Simulation summary

According to MACE-MPA-0 (machine-learned potential), TiPd4Ni3Ge4 (space group P-42m) has a formation energy of -0.41 eV per atom.

According to r2SCAN meta-GGA, W2S3 (space group P21/m) has a mean distance from W to its 8 nearest neighbours of 2.560 Å.

At the HSE03 level, 4H-Ag (space group P63/mmc) shows a density of states within about 0.4 eV of the Fermi level of 0.247 states/eV per atom.

At the r2SCAN meta-GGA level, Sr$_{2}$Ag$_{2}$Ge (space group C2/c) shows a volume of 25.8 Å³ per atom.

According to vdW-DF-C09, Ca$_{2}$Pd$_{6}$Sb (space group C2/m) has a density of states within about 0.4 eV of the Fermi level of 0.472 states/eV per atom.

According to MACE-MPA-0 (machine-learned potential), Zr$_{6}$Ti$_{12}$O (space group R-3m) has a formation energy of -0.26 eV per atom.

According to WC, MgSc2Ru4Al (space group P4/mmm) has a density of states within about 0.4 eV of the Fermi level of 0.995 states/eV per atom.

According to HSE06 hybrid DFT, the neutral V$_\text{As}$ defect in Ti$_{2}$NAs (space group P6$_{3}$/mmc) (32-atom supercell, elemental reference states) (remark: doubtful: it includes the strain energy of another functional's geometry) has a formation energy of 2.71 eV.

According to DFT-LDA, ordered CdTe$_{0.5}$Se$_{0.5}$ (space group P-4m2) has a hole mass (harmonic mean over directions) of 0.105 m_e and a highest zone-centre vibration of the computed cell of 181.2 cm⁻¹.

At the HSE06 hybrid DFT level, the (100) facet of Sr$_{2}$MgSb$_{2}$ (space group Cmc2$_{1}$) (film thickness 9.5 Å) shows a surface energy of 0.76 J/m².

At the HSE06 hybrid DFT level, the neutral V$_\text{Al}$ defect in Ga$_{3}$AlP$_{2}$Sb$_{2}$ (space group Cmm2) (cell size N$_{atoms}$ = 32) shows a calculated gap between filled and empty levels of 0.000 eV.

According to HSE06 hybrid DFT, a (001) film of MgTaGe (about 14 Å thick (on the ordered crystal's own axes), with Cd for the outermost Mg) has a calculated band gap of 0.00 eV.

According to MACE-MPA-0 (machine-learned potential), Na2Li4W3O12 (space group P-1) has a shear modulus (Hill average) of 11.74 GPa, a Young's modulus (Hill average) of 31.78 GPa, a highest zone-centre vibration of the computed cell of 887.2 cm⁻¹, an energy of mixing from Li2WO4 and Na2WO4 in the R-3 structure of 12.88 meV/atom, a Poisson's ratio (Hill average) of 0.354 and a longitudinal speed of sound in a polycrystal of 3.591 km/s.

According to HSE06+D3(BJ), a 2D form of Ti$_{2}$Mo$_{3}$S$_{10}$ (space group Cm) (1-layer) (remark: doubtful: the gap is so narrow that the bands may be crossed or inverted) has a calculated smallest direct gap of 0.097 eV.

At the DFT (PBEsol) level, the neutral V$_\text{Eu}$ defect in EuMoO$_{4}$Cl (space group C2/m) (cell size N$_{atoms}$ = 28) shows a calculated widest gap near the Fermi level of 2.438 eV and a calculated gap between filled and empty levels of 0.000 eV.

At the TM level, a neutral Zr-on-Mo antisite in ZrMoSeTe3 (space group P3m1) (24-atom cell, from the pure elements) (remark: doubtful: it includes the strain energy of another functional's geometry) shows a formation energy of -1.17 eV.

At the DFT (PBEsol) level, the (100) facet of Rb$_{2}$CaSn$_{2}$Se$_{4}$ (space group C2/m) (film thickness 7.7 Å) shows a surface energy of 0.18 J/m².

At the r2SCAN meta-GGA level, the neutral V$_\text{In}$ defect (site 2 of 8) in ordered InP$_{0.625}$As$_{0.375}$ (space group P3m1) (cell size N$_{atoms}$ = 48) shows a mean outward shift of the defect site's first shell of neighbours of -0.256 Å and a largest shift of a host atom of 0.361 Å.

At the HSE06 hybrid DFT level, AuRhGeS$_{4}$ (space group Imma) shows a lattice constant a of 7.151 Å, a lattice constant b of 7.213 Å, a lattice constant c of 9.964 Å, a density of 6.471 g/cm³, a mean distance to the nearest neighbour of 2.373 Å and a mean distance from S to its 4 nearest neighbours of 2.401 Å.

According to r2SCAN meta-GGA, Co$_{3}$Ga$_{2}$ (space group P4/mmm) (remark: doubtful) has an elastic constant C13 of 143.4 GPa, an elastic constant C33 of 275.7 GPa, an elastic constant C44 of 119.9 GPa, a largest spin moment on one atom of 2.183 μB, a Poisson's ratio (Hill average) of 0.293 and a longitudinal speed of sound in a polycrystal of 5.714 km/s.

According to TASK, a 2D form of ZrSnS$_{4}$ (space group C2/m) (1-layer) has an electron effective mass of 0.97 electron masses.

According to r2SCAN meta-GGA, the (0001) facet of Ir$_{4}$Ni (space group R-3m) (film thickness 10.7 Å) has a surface energy of 2.65 J/m².

According to r2SCAN meta-GGA, the neutral Ti$_\text{Al}$ defect in TiTcPtAl (space group F-43m) (cell size N$_{atoms}$ = 32) has a calculated widest gap near the Fermi level of 0.264 eV and a calculated gap between filled and empty levels of 0.000 eV.

According to vdW-DF-C09, InCl3 (space group C2/m) has a formation energy of -1.39 eV per atom. When it is measured, the formation enthalpy is -128.4 kcal/mol (298 K).

At the HSE06 hybrid DFT level, the (100) facet of BaLaBi (space group I4/mmm) (film thickness 7.4 Å) (remark: doubtful: it includes the strain energy of another functional's geometry) shows a surface energy of 0.59 J/m².

According to HSE06 hybrid DFT, the Ag$_\text{Ni}$ defect in RuPt$_{2}$NiAl$_{4}$ (space group I4/mmm) (1/4 substitution) has a substitution energy of 1.37 eV.

According to BEEF-vdW, the (11-20) facet of La$_{2}$Ni$_{2}$GeSi (space group P-6m2) (film thickness 8.1 Å) (remark: doubtful: it includes the strain energy of another functional's geometry) has a surface energy of 1.31 J/m².

At the r2SCAN meta-GGA level, the neutral Ga$_\text{As}$ defect (next to 2 Al and 2 Ga) in GaAl$_{5}$P$_{4}$As$_{2}$ (space group Cm) (36-atom supercell, elemental reference states) (remark: doubtful) shows a formation energy of 2.99 eV.

According to r2SCAN meta-GGA, a (11-20)-oriented slab of CaPtAl$_{2}$ (about 9 Å thick, orientation given in the ordered crystal's axes, with gallium in place of the outermost aluminum) has a work function of 3.82 eV.

According to BEEF-vdW, the (100) facet of BaAgSF (space group P4/nmm) (film thickness 4.2 Å) has an electron affinity of 3.35 eV.

At the HSE06 hybrid DFT level, the In$_\text{Zn}$ defect in stannite-type Cu$_{2}$ZnSiSe$_{4}$ (1/4 substitution) (remark: doubtful: the cells may be in different spin or electronic states, so their differences needn't come from the stated change) shows a calculated widest gap near the Fermi level of 0.799 eV. Experimentally, undoped Cu2ZnSiSe4 (orthorhombic, wurtzite-derived, Pmn21) has a band gap of 2.2 eV.

According to DFT (PBEsol), the In$_\text{Pb}$ defect in FrPbF$_{3}$ (space group R3c) (1/6 substitution) has a calculated widest gap near the Fermi level of 1.852 eV and a calculated gap between filled and empty levels of 0.075 eV.